According to HSE, the (100) surface of Mg2Cd2HgTe5 (space group Imm2) (6.9 Å film) has a theoretical E$_{gap}$ of 2.5 eV.

At the TM level, RuWO5 (space group Amm2) shows a theoretical E$_{gap}$ of 0.0 eV.

According to HSEsol, Ni5Ge (space group Cmme) has a theoretical E$_{gap}$ of 0.0 eV.

At the r²SCAN level, BeSe$_2$ (space group Pa$\bar{3}$, no. 205) shows a theoretical E$_{gap}$ of 1.1 eV.

At the HSE level, HfNiP (space group Pnma, no. 62) shows a theoretical E$_{gap}$ of 0.0 eV.

According to HSEsol+SOC, H$_6$NiSr (space group R$\bar{3}$m, no. 166) has a theoretical E$_{gap}$ of 2.9 eV.

At the HSE level, a (110) film of Ta3Cr (about 9 Å thick, with W for the outermost Cr) shows a theoretical E$_{gap}$ of 0.0 eV.

At the LDA+U level, the (0001) surface plane of americium trichloride (AmCl$_3$) (space group P6$_3$/m, no. 176) (8.2 Å film) shows a theoretical E$_{gap}$ of 1.6 eV.

At the GGA-PBEsol level, the (110) surface plane of IrRhW$_2$ (space group P4/mmm, no. 123) (7.7 Å film) shows a theoretical E$_{gap}$ of 0.0 eV.

According to PBEsol+DMFT, InLu$_2$Ni$_2$ (space group P4/mbm, no. 127) has a theoretical E$_{gap}$ of 0.0 eV.

At the HSE03 level, a sheet of NbCoTe2 (space group P3m1) (1 layer) shows a theoretical E$_{gap}$ of 0.8 eV.

At the HSE level, the (11$\bar{2}$0) surface plane of Al$_2$NiTi (space group P3m1, no. 156) (5.6 Å film) shows a theoretical E$_{gap}$ of 0.0 eV.

According to HISS, the (001) surface plane of O$_4$SbV (space group P2$_1$/c, no. 14) (10.3 Å film) (remark: not the ground state; doubtful) has a theoretical E$_{gap}$ of 1.9 eV.

At the DFT-LDA level, CoTeY$_3$ (space group P2$_1$/m, no. 11) shows a theoretical E$_{gap}$ of 0.0 eV.

According to GGA-PBEsol, the (010) surface of BeHgS2 (space group Pmn21) (22.9 Å film) has a theoretical E$_{gap}$ of 1.1 eV.

At the HSE level, the (100) surface plane of Al$_3$Ge$_2$Sc$_2$ (space group C2/m, no. 12) (14.4 Å film) shows a theoretical E$_{gap}$ of 0.0 eV.

At the HSE level, the (100) surface plane of CoHfSi (space group I4/mmm, no. 139) (7.4 Å film) shows a theoretical E$_{gap}$ of 0.0 eV.

At the r2SCAN+D3(BJ) level, an atomically thin sheet of ordered Hf$_{0.5}$Zr$_{0.5}$SSe (space group P2$_1$/m, no. 11) (1 layer) shows a theoretical E$_{gap}$ of 1.1 eV.

At the r²SCAN level, TaFeGa5 (space group P4/mmm) shows a theoretical E$_{gap}$ of 0.0 eV.

According to r²SCAN, the (110) surface of NbMo2 (space group I4/mmm) (9.0 Å film) has a theoretical E$_{gap}$ of 0.0 eV.

At the HSE level, a (010) thin film of Ba$_3$Bi$_4$In$_2$ (about 7 Å thick (on the ordered crystal's own axes), with Al for the outermost In) shows a theoretical E$_{gap}$ of 0.4 eV.

According to TM, the (10-10) surface of SrIn5 (space group P6/mmm) (9.0 Å film) has a theoretical E$_{gap}$ of 0.0 eV.

At the HISS level, the (001) surface plane of Ca$_2$Ni (space group Cmcm, no. 63) (9.9 Å film) shows a theoretical E$_{gap}$ of 0.0 eV.

At the r²SCAN level, Ru$_2$Ta$_3$W (space group P4/mmm, no. 123) shows a theoretical E$_{gap}$ of 0.0 eV.